Formula	Symmetry	Theory	Remark	Largest atom-resolved magnetic moment [μ_B]	μ_0M [T]	Absolute value of the spin polarization at E_F [%]
ordered Zr0.5Ti1.5C	P-3m1	r2SCAN	the magnetic order is undecided	0.05	0.06	8